Simulation summary

With DFT (LDA), we obtain for a 2D sheet of W2NbReS8 a mixing enthalpy ΔH_mix with respect to WReS4 and WNbS4 in the same 2D structure of -133.5 meV atom⁻¹.